Computed values

Within DFT-PBE, cubic ordered Ba0.5Sr0.5TiO3 in #225 (remark: doubtful: it includes the strain energy of another functional's geometry) is found to have a formation energy of -3.07 eV atom⁻¹.
Within WC, triclinic ordered K0.5Na0.5GaO2 in #2 is found to have a formation energy of -1.95 eV atom⁻¹.
cubic ordered Cd0.5Zn0.5In2O4 in #216 was studied in DFT-PBE (remark: doubtful: it includes the strain energy of another functional's geometry), where its formation energy equals -1.45 eV atom⁻¹.
Within PBE+D4, CuAu-ordered GaAs0.5Sb0.5 is found to have a formation energy of -0.17 eV atom⁻¹.